Task: estimate the rVV10 result for delafossite ScCuO2 [R-3m] (-2.4% strain along [1-100], no Poisson relaxation).
Answer: strain energy 5.494 meV atom⁻¹ and axial stress under uniaxial loading (tensile positive) -5.215 GPa

Q: What does r²SCAN give for Al2NP [Pmc21] (-4.5% uniaxial strain along [010])?
A: The strain energy is 17.69 meV atom⁻¹ and the axial stress under uniaxial loading (tensile positive) is -8.278 GPa.

Task: estimate the revTPSS result for tetragonal hafnia ((100) in-plane biaxial strain of +2.4%).
Answer: strain energy 10.53 meV atom⁻¹ and mean in-plane stress (negative in compression) 6.258 GPa

Q: What does PET-MAD-S 1.6 (machine-learned potential) give for Ga3AlAs2Sb2 [P3m1] (-2% biaxial strain in the (11-20) plane)?
A: The strain energy is 8.268 meV atom⁻¹ and the mean in-plane stress (negative in compression) is -2.618 GPa.

Task: estimate the r²SCAN result for tetragonal MgCdSi2P4 [I-4] ((001) in-plane biaxial strain of +2.4%).
Answer: strain energy 6.817 meV atom⁻¹ and mean in-plane stress (negative in compression) 2.107 GPa

Q: What does rigid-ion Morse (force field) give for orthorhombic MgZnO2 [Pmmn] ((100) in-plane biaxial strain of -0.75%)?
A: The strain energy is 1.194 meV atom⁻¹ and the mean in-plane stress (negative in compression) is -2.780 GPa.

Task: estimate the GGA-PBEsol result for orthorhombic barium indate (-1.2% uniaxial strain parallel to [100]).
Answer: strain energy 0.661 meV atom⁻¹ and axial stress under uniaxial loading (tensile positive) -1.047 GPa

Q: What does r2SCAN+rVV10 give for α-lead monoxide (+3% uniaxial strain parallel to [001]) (remark: doubtful: the pseudopotential, basis or grid may have caused an error)?
A: The strain energy is 0.461 meV atom⁻¹ and the axial stress under uniaxial loading (tensile positive) is 0.510 GPa.

Task: estimate the GGA-PBEsol result for ZnS [P63mc] (+2% biaxial strain in the (0001) plane).
Answer: strain energy 7.409 meV atom⁻¹ and mean in-plane stress (negative in compression) 3.015 GPa

Q: What does r2SCAN+D4 give for RbAg3Te2 [P-3m1] (+1.6% biaxial strain in the (0001) plane, other dimensions held)?
A: The strain energy is 2.331 meV atom⁻¹ and the mean in-plane stress (negative in compression) is 0.626 GPa.

Q: What does AM05 give for tetragonal K2CaCdSb2 [P-4m2] (+2.4% uniaxial strain parallel to [100])?
A: The strain energy is 2.335 meV atom⁻¹ and the axial stress under uniaxial loading (tensile positive) is 0.932 GPa.

Task: estimate the r²SCAN result for monoclinic CsK2TlCl4 [P2/m] ((001) in-plane biaxial strain of +2.4%).
Answer: strain energy 2.396 meV atom⁻¹ and mean in-plane stress (negative in compression) 0.455 GPa